Calculated properties

Q: What does r2SCAN meta-GGA give for the (102) surface of famatinite Cu3SbS4 (space group I-42m)?
A: The surface energy is 0.32 J/m².